Calculated properties

formula & symmetry & theory & result \\
\hline
Sc5Pt6In & Immm & r2SCAN meta-GGA & bulk modulus 148 GPa \\
La5AsS5 & C2/m, No. 12 & r²SCAN+rVV10 & resistivity times mean free path along worst axis 38.0 ×10⁻¹⁶ Ω m² \\